bilayer of GaSe-type GaInS2 (S-Ga-In-S from the bottom) on HfSe2 in AbC AbbA stacking, stacking listed bottom to top, anions in uppercase, layers strained to a common in-plane lattice constant
functional: rev-vdW-DF2
remark: not checked against measurements; sensitive to the choice of valence shells
interlayer separation measured between the facing planes of atoms: 3.001 angstrom

the reaction SiH4* + Cl* → SiH3* + HCl* on Ir(111) precovered with 7.8 Cl per nm², 1.03 nm² cell
functional: RPBE//rev-vdW-DF2
remark: a bond is so stretched that an adsorbate may be little more than its pieces; the layer rearranges into a higher form than its reference, and a lower one may exist; an adsorbed state may be short-lived; the search may have missed a lower arrangement of the layer; only an estimate, as no saddle converged
E_TS − E(separately adsorbed products): 1.29 eV

tantalum(IV) carbide (TaC) in Fm-3m, substrate-free layer, 1.16 nm thick, parallel to the (111) plane, conduction along [10-1] at 300 K, 9 layers of atoms, each face ending in tantalum
functional: RPBE on rescaled r2SCAN geometries
remark: not checked against measurements
Sharvin conductance per width G_Sh/W at a Fermi-level offset of -0.2 eV: 7.47 G₀/nm
Sharvin conductance per width G_Sh/W at a Fermi-level offset of -0.1 eV: 5.64 G₀/nm
Sharvin conductance per width G_Sh/W at a Fermi-level offset of +0.1 eV: 8.24 G₀/nm
Sharvin conductance per width G_Sh/W at a Fermi-level offset of +0.2 eV: 9.42 G₀/nm

Si2H6(ads) → 2 SiH3(ads) on Mo(321) with 6.3 preadsorbed Br atoms per nm², 1.11 nm² surface supercell
functional: rev-vdW-DF2
remark: this method missed its lab check on clean surfaces' barriers; the layer rearranges into a higher form than its reference, and a lower one may exist; the barrier may be far too high, as the path may not begin at the reactant's lowest pose; only an estimate, as no saddle converged
E_TS − E(separately adsorbed products): 3.04 eV

amorphous In-Ga-O with In:Ga = 1:5, Ga atom (neighbours O at 1.91, 1.96, 1.98 and 2.05 Å; H at 1.58 Å; nearest metal Ga at 2.91 Å; 1.58 Å from the defect) at an O vacancy with one H 2.2 Å away (charge -1; as H on metal; the missing O was bonded to 3 Ga; the metals nearest to the vacant site are Ga at 1.5 Å, Ga at 1.6 Å, Ga at 2.2 Å, In at 3.2 Å and Ga at 3.4 Å)
functional: r2SCAN ΔSCF
remark: not checked against measurements; a learned potential made the glass; metals trap two of the electrons, and in HSE06 such forms are almost never as stable as charge +1; without the cell's charged background, about 0.2 eV higher per unit of positive charge
Ga 2p core-level binding energy shift relative to the Ga average in the defect-free film: -0.27 eV

wurtzite gallium mononitride, pair made of a Be atom occupying a Ga lattice site and a Fe atom occupying a Ga lattice site, charge -1, spin 5/2, about C1 symmetry, nucleus: Ga with 4 N at 1.94 to 1.96 Å, 3.24 Å from the atom with the most spin
functional: HSE06 hybrid DFT
remark: the isotropic part lacks core polarization
⁶⁹Ga A-tensor eigenvalue of least magnitude: 5.34 MHz
⁶⁹Ga A-tensor eigenvalue of intermediate magnitude: 6.12 MHz
⁶⁹Ga principal hyperfine coupling constant (largest in magnitude): 8.32 MHz

NiSi2 in Fm-3m, fluorite-type structure, in shear on (111) along [11-2], other stresses relaxed
functional: r2SCAN meta-GGA
E_strain at shear strain γ = 21%: 85.5 meV atom⁻¹
E_strain at shear strain γ = 23.8%: 113.8 meV atom⁻¹
E_strain at shear strain γ = 24.5%: 121.4 meV atom⁻¹
E_strain at shear strain γ = 25.4%: 130.1 meV atom⁻¹
E_strain at shear strain γ = 26.2%: 138.1 meV atom⁻¹
E_strain at shear strain γ = 28%: 152.8 meV atom⁻¹

near-interface W_Ga plus H in an a-Al2O3/a-InGaZnO4 stack, 2.6 Å into the a-InGaZnO4 from interface 2
functional: HISS
remark: one site in one model; includes a wider rearrangement of the stack; an unsure charge correction; its depth differs with its charge; not checked against measurements
binding energy of H relative to a free H atom (positive if bound), Fermi level at the VBM of amorphous InGaZnO4: 6.55 eV
binding energy with respect to atomic H (positive = exothermic binding) at E_F = E_V + E_g/2 of amorphous InGaZnO4: 4.78 eV
H binding energy with E_F at the conduction band edge of a-InGaZnO4 (free-atom reference, positive = bound): 3.00 eV

otherwise hydrogen-covered (110) surface of silicon, reaction Si(SiH3)4(g) → Si(SiH3)3* + SiH3* (dissociative adsorption) at two bonded surface atoms (bare Si and bare Si), 1.25 nm² surface cell
functional: rev-vdW-DF2//r2SCAN+rVV10
remark: r2SCAN+rVV10 missed its lab check on barriers
transition-state energy above the adsorbed reactants: 0.59 eV
barrier height measured from the separated reactants: -0.15 eV
E_a,rev: 2.07 eV
overall ΔE‡ (greatest rise from any state to any that follows it): 0.59 eV

Mo(CH2CHCH2)4 + N2H4 → Mo(CH2CHCH2)3(NH2NH) + CH3CHCH2 TS (protolysis, gas phase), reaction path with spin multiplicity 1
functional: ωB97X-D3(BJ)
magnitude of the imaginary wavenumber: 1224 cm⁻¹
Hirshfeld charge of the first reactant fragment: 0.00 e

(101)-oriented alpha-cristobalite SiO2 with 4.9 Q3 Si-OH surface sites per nm², band of the torsion of OH bonded to Si (mixed with the bend of OH bonded to Si and Ta; torsion of OH bonded to Ta; the lower in wavenumber of 2 such; 2 modes per cell) at the reacting site before the step Ta-O-H* + HfCl4 → Ta-O-HfCl3* + HCl (earlier: TaCl5 binds at O-H and loses Cl as HCl, then H2O replaces the grafted group's Cl with OH, releasing HCl (four times)), 1.6 nm² supercell
functional: r2SCAN+rVV10
remark: not checked against measurements; less sure, as it couples to atoms that were held
IR intensity per cell with the field normal to the surface: 13 km/mol

gas-phase ion-pair formation e⁻ + PdCl2(tmeda) → PdCl(tmeda)⁺ + Cl⁻ + e⁻, tmeda: tetramethylethylenediamine
functional: r2SCAN-D4//ωB97X-D3(BJ)
remark: not checked against measurements
thermochemical threshold at 0 K: 6.14 eV

one fluorine atom introduced into the amorphous Ta4N structure, arithmetic mean over the sampled cells, lowest-energy position
functional: r2SCAN meta-GGA
remark: a most stable site has a host atom moved to another place, and a lower one may have been missed; a learned potential made the glass
r_min from F to the host: 2.10 angstrom
number of nearest neighbours of F: 3.3

initially bare m-ZrO2(-111) after adsorption of 3.0 HCl/nm², removal of one surface atom as H2O(g), surface unit cell of 1.33 nm²
functional: rev-vdW-DF2//r2SCAN+rVV10
remark: not checked against measurements; a rebuilt layer, which a real surface needn't reach; an upper bound
lowest-energy removal cost among the sites examined, any ligands taken off the surface: 1.20 eV

O on S's site near the interface of amorphous HfO2 on monolayer MoS2, 2.1 Å into the monolayer MoS2 from interface 1, at a site bonded to 3 Mo
functional: HSE06+D3(BJ)
remark: one site in one model
total spin magnetic moment (q = 0): 0.00 μ_B
minimum bond length at the O atom (O–Mo bond), charge state 0: 2.046 angstrom
q_IAO(O), charge state 0: -0.67 e

4H-carborundum, pair made of a Sc atom occupying a Si lattice site and interstitial O, 4H polytype, charge 0, spin 1/2, on the quasi-cubic site of Si, about Cs symmetry, nucleus: O with 1 C at 1.36 Å, 1 Si at 1.66 Å and 1 Sc at 2.03 Å, part of the defect, 1.36 Å from the atom with the most spin
functional: DD-PBE0 on HSE06 geometries
¹⁷O A_iso: -10.0 MHz
¹⁷O anisotropic HFCC A_aniso (A∥ = A_iso + 2A_aniso): -13.0 MHz
e²qQ/h for ¹⁷O: 8.72 MHz
net unpaired spin inside the atomic Voronoi polyhedron: 0.078 electrons

amorphous In-Ga-O with In:Ga = 2:1, O atom (bonded to 2 In and 1 Ga; to 3 In and 1 Ga without the defect; 2.74 Å from the defect) at an O vacancy holding two H (charge +2; as one H on metal and a hydroxyl; the missing O was bonded to 1 In and 2 Ga; nearest metals Ga at 2.0 Å, Ga at 2.1 Å, In at 2.4 Å, In at 3.0 Å and Ga at 3.7 Å)
functional: r2SCAN meta-GGA
remark: not checked against measurements; a learned potential made the glass; without the cell's charged background, about 0.2 eV higher per unit of positive charge; with the core hole its sign may differ
O 1s BE shift (initial state only) vs. mean O BE of the defect-free film: 0.26 eV
initial-state oxygen 1s core-electron binding energy minus that of the same atom without the defect: -0.35 eV

a-InGaZnO4 at a low density of 5.53 g/cm³, O vacancy with one H 2.6 Å away (charge 0; as H on metal; the missing O was bonded to 1 Ga and 3 Zn; the metals nearest to the vacant site are Ga at 2.0 Å, Zn at 2.3 Å, Zn at 2.6 Å, Zn at 2.8 Å and Zn at 3.3 Å)
functional: HSE06 on r2SCAN geometries
remark: not checked against measurements; a learned potential made the glass; the structure isn't a minimum in HSE06; it may ionize in a larger cell; this form is never the stable one in HSE06
standard deviation of the full EPR spectrum due to In, Ga and H hyperfine splittings: 68.2 mT
overall ESR hyperfine broadening from In, Ga and H nuclei (standard deviation σ, single dominant nucleus excluded): 33.0 mT
spin delocalization (participation ratio, fraction of the ~170-atom cell): 0.052

gaseous AsCl(OiPr), name: chloro(isopropoxo)arsenic
functional: ωB97M-V//ωB97X-D3(BJ)
remark: not checked against measurements
AEA: 1.36 eV

a-In–Ga–Zn–O with cation ratio In:Ga:Zn = 3:2:1, O atom (of a hydroxyl; neighbours Ga at 2.05 Å (which has 5 O), In at 2.25 Å (3 O), In at 2.28 Å (6 O); H at 1.021 Å; 1.02 Å from the defect) at interstitial H (charge -1; as a hydroxyl; nearest metals Ga at 2.3 Å, Ga at 2.5 Å, In at 2.6 Å, In at 3.1 Å and In at 3.2 Å)
functional: HSE06 on r2SCAN geometries
remark: such values missed their lab check; a learned potential made the glass; metals trap two of the electrons, and in HSE06 such forms are almost never as stable as charge +1; includes a lasting rearrangement of the glass; the sign means little, as η is near 1
oxygen-17 quadrupolar coupling C_Q: -5.22 MHz
asymmetry parameter η of the electric field gradient tensor: 0.93

NbI5 adsorbate on Si-terminated NbSi2(10-12) bearing 5.2 I atoms nm⁻², 1.53 nm² surface supercell
functional: r2SCAN+rVV10//rev-vdW-DF2
remark: a rough estimate, and no saddle; the path's top lies elsewhere
energy cost of forcing the molecule through the layer, with respect to the gas: 1.38 eV

rhombohedral LaAlO3 in R-3c, Au on La's site
functional: r2SCAN with HSE06 band edges
remark: spin-orbit coupling matters here, and is left out; less sure for a partly filled d or f shell; r2SCAN misplaces the host's 4f levels; a charge may not be stable; an unsure finite-size correction; the host's gap may be too narrow
(4-/3-) charge transition level above the VBM: 5.21 eV
(4-/3-) charge transition level below the CBM: 0.11 eV

GaAs in F-43m, interstitial Li at the Ga core of the Lomer edge dislocation, Burgers vector 1/2⟨110⟩, line along ⟨110⟩, glide plane (001), core structure: 5/7 ring, one defect per 16.0 Å of line
functional: HSE06 on r2SCAN geometries
remark: the same calculation in r2SCAN missed its lab check in Si; includes the potential of a charged line, which depends on the cell; the crystal between the cell's cores is strongly sheared
binding energy to the dislocation in charge state +1 (positive = attractive): 0.65 eV

fluorinated (-111) surface of monoclinic HfO2 with 18.3 F atoms per nm², N atom (bonded to 2 C and Sn, and to Hf of the surface; one of 2 alike) of intact adsorbed Sn(NMe2)4, adsorbed at a surface density of 0.76 × 10¹⁴ per cm²
functional: HSE06 ΔSCF on r2SCAN+rVV10 geometries
remark: not checked against measurements; the surface is metastable, as it has a lower form; a bond of the surface opens
ΔE_B(N 1s) vs. gas-phase Sn[N(CH3)2]4 (N bonded to 2 C and Sn): 2.78 eV

β-Si3N4(0001) with NH2 at 6.0 × 10¹⁴ cm⁻² and NH at 6.0 × 10¹⁴ cm⁻², reaction N-H* + Ti(C5Me5)(OMe)3 → N-Ti(C5Me5)(OMe)2* + MeOH (first ligand exchange), 1.50 nm² surface cell
functional: r2SCAN+rVV10
Hirshfeld charge on the reacting H atom in the transition state: 0.07 e
Hirshfeld charge on the reacting Ti atom in the transition state: 0.89 e
Hirshfeld charge on the reacting O atom in the transition state: -0.21 e
top of the slab's occupied states referenced to vacuum after the step once any gaseous product has left: -3.99 eV
E_LUMO of the reacted slab vs. vacuum (any gas-phase product removed): -1.46 eV

Zr segregated at the Σ9 (221)[1-10] symmetric tilt grain boundary in fcc Rh, areal solute density 1/0.87 nm⁻²
functional: r2SCAN meta-GGA
remark: only its sign was checked against measurements; the host has moments that may be an artifact
Rice-Wang change in cleavage work per impurity atom (negative when embrittling), impurity left in place on cleavage: 0.00 eV
ΔW_sep per unit area, no solute redistribution after cleavage: 0.00 J m-2

clean RuAl(110) surface, ordered monolayer of the sulfonic acid C8H18O3S (R-SO3H → RSO3* + ½ H2, R = octyl)
functional: optB88-vdW on rev-vdW-DF2 geometries
remark: not checked against measurements; r2SCAN+rVV10's magnetism here may be an artefact; a small difference, which magnifies errors
incremental reaction energy per added molecule (3.19 → 3.99 nm⁻², negative if exothermic): -3.0 eV

gaseous Ta(NtBu)(NEtMe), name: (tert-butylimido)(ethylmethylamido)tantalum
functional: binary-encounter-Bethe (BEB) theory on Hartree-Fock orbitals with an ωB97M-V threshold
remark: not checked against measurements
electron-impact TICS at 8 eV: 1.05 Å²
electron-impact TICS at 10 eV: 2.07 Å²
electron-impact TICS at 12 eV: 3.50 Å²
electron-impact TICS at 15 eV: 6.09 Å²

V_O + N near the interface of a-ZrO2 on a-SiO2, 1.2 Å into the a-ZrO2 from interface 1
functional: r2SCAN meta-GGA
remark: one site in one model; the defect moves or rebonds away from this site; a lower structure may be missing; not checked against measurements
binding energy with respect to atomic N (positive = exothermic binding) at E_F = E_V + E_g/2 of amorphous ZrO2: 3.02 eV

elementary step WF6* → WF5* + F* on the Si termination of tetragonal WSi2(112) at 4.8 nm⁻² I precoverage, 1.24 nm² surface supercell
functional: RPBE//rev-vdW-DF2
remark: the surface itself rearranges; the layer rearranges into a higher form than its reference, and a lower one may exist; the barrier may be far too high, as the top wasn't joined to the reactant; no saddle, as the path falls straight to the products; the reactant is unbound in this method, so this means little
barrier along the proposed path, relative to the adsorbed reactant: 1.61 eV

a-In–Ga–Zn–O with cation ratio In:Ga:Zn = 1:2:1, O atom (bonded to 1 In, 1 Ga and 1 Zn; 3.86 Å from the defect) at interstitial H (charge -1; as H on metal; nearest metals Ga at 1.6 Å, Ga at 2.7 Å, Zn at 2.7 Å, Zn at 3.0 Å and Zn at 3.3 Å)
functional: HSE06 on r2SCAN geometries
remark: such values missed their lab check; a learned potential made the glass; usually not the lowest form at this charge
oxygen-17 quadrupolar coupling C_Q: 5.18 MHz

zinc-blende gallium monophosphide in F-43m, Pd atom occupying a Ga lattice site, total magnetic moment 2 μB for q = -1 and 1 μB for q = -2
functional: r2SCAN meta-GGA
remark: the spin is unsure
configuration-coordinate difference ΔQ between the q = -1 and q = -2 equilibrium geometries: 2.18 amu^½ Å
maximum ionic displacement between the -1 and -2 charge states: 0.09 angstrom